formula	symmetry	functional	result
TaP$_{3}$	#44	r2SCAN	per-atom electron population of the occupied Ta(5d) states 4.1; centre of gravity of the occupied Ta 5d states with respect to the Fermi energy -3.33 eV; per-atom electron population of the occupied P(3p) states 3.4; centre of gravity of the occupied P 3p states with respect to the Fermi energy -4.30 eV
TmNi2SbO6	R3	r2SCAN+U	formation energy -2.13 eV/atom
Y2TeSeS	#12	r2SCAN+rVV10	ΔE(VB1–VB2) 0.16 eV
HfTa$_{2}$Nb$_{2}$	#166	r2SCAN	DOS at E$_{F}$ with SOC 1.36 per eV per atom; E$_{coh}$ (SOC) 6.71 eV/atom